Simulation summary

crystal & method & remark & result \\
\hline
one Fe atom on an ideal, vacancy-free GaS ML membrane (freestanding) & HSE06+rVV10 on r²SCAN+rVV10 geometries & not checked against measurements; a trap on the path costs more to leave & through-plane migration barrier across the sheet from the landing site 0.01 eV \\
single Zr atom on a freestanding hexagonal-phase SiO2 bilayer, pristine & rev-vdW-DF2 on r²SCAN+rVV10 geometries & not checked against measurements; a trap on the path costs more to leave; assumes that the spin changes freely & through-plane migration barrier across the sheet from the landing site 1.19 eV \\
isolated Mo atom on suspended single-layer h-BN containing a V_B, strained 6% biaxially in tension & HSE06+rVV10 on r²SCAN+rVV10 geometries & not checked against measurements; leaving the opening costs more & through-plane migration barrier across the sheet from the landing site 0.43 eV \\
one Pt atom on free-standing monolayer 1H-MoSe2 with O in place of one Se of the upper face & rev-vdW-DF2 on r²SCAN+rVV10 geometries & not checked against measurements & top-to-bottom penetration barrier (Eb) from the as-landed adsorbed state 2.07 eV; activation energy for passing through the sheet from below, starting from the landing site 2.34 eV \\
one Ru adatom on free-standing monolayer 1H-MoS2 with one Mo replaced by Nb & r²SCAN+rVV10 & not checked against measurements; assumes that the spin changes freely & through-plane migration barrier across the sheet from the landing site 3.36 eV \\
single Pd adatom on freestanding graphene with one C vacancy, lattice expanded 2% in both in-plane directions & r²SCAN+rVV10 & not checked against measurements; leaving the opening costs more & through-plane migration barrier across the sheet from the landing site 2.56 eV \\
one Li adatom on freestanding monolayer h-BN with a ring vacancy of six atoms & r²SCAN+rVV10 & not checked against measurements; the atom falls into the opening, which then holds it; leaving the opening costs more & through-plane migration barrier across the sheet from the landing site 0.00 eV \\
one Mo atom on free-standing graphene with a single C vacancy & rev-vdW-DF2 on r²SCAN+rVV10 geometries & not checked against measurements; leaving the opening costs more & through-plane migration barrier across the sheet from the landing site 4.24 eV \\
one Al atom on suspended single-layer 1T-HfSe2 with a closest-spaced pair of V_Se, one per face & rev-vdW-DF2 on r²SCAN+rVV10 geometries & not checked against measurements; the empty opening is metastable & through-plane migration barrier across the sheet from the landing site 0.52 eV \\
single In adatom on freestanding graphene with a divacancy passivated by 4 H atoms, one per edge atom & HSE06+rVV10 on r²SCAN+rVV10 geometries & not checked against measurements & through-plane migration barrier across the sheet from the landing site 3.43 eV \\
isolated Cr atom on suspended single-layer h-BN containing a V_B, strained 2% biaxially in tension & RPBE on r²SCAN+rVV10 geometries & not checked against measurements & through-plane migration barrier across the sheet from the landing site 1.25 eV \\
isolated Cr atom on unsupported graphene with a carbon divacancy & RPBE on r²SCAN+rVV10 geometries & not checked against measurements; leaving the opening costs more & through-plane migration barrier across the sheet from the landing site 0.62 eV \\
one Ru atom on suspended graphene with a hexa-vacancy comprising one hexagonal ring & r²SCAN+rVV10 & not checked against measurements; the atom falls into the opening, which then holds it; leaving the opening costs more & through-plane migration barrier across the sheet from the landing site 0.00 eV \\
isolated titanium atom on a free-standing hexagonal BN monolayer with a divacancy & r²SCAN+rVV10 & not checked against measurements; leaving the opening costs more & through-plane migration barrier across the sheet from the landing site 0.63 eV \\
isolated Mo atom on suspended defect-free single-layer 2H-MoS2, strained 2% biaxially in tension & rev-vdW-DF2 on r²SCAN+rVV10 geometries & not checked against measurements; a trap on the path costs more to leave; assumes that the spin changes freely & through-plane migration barrier across the sheet from the landing site 0.97 eV \\
one Na atom on free-standing monolayer 1H-WS2 with two neighbouring empty S columns & r²SCAN+rVV10 & not checked against measurements & through-plane migration barrier across the sheet from the landing site 4.70 eV \\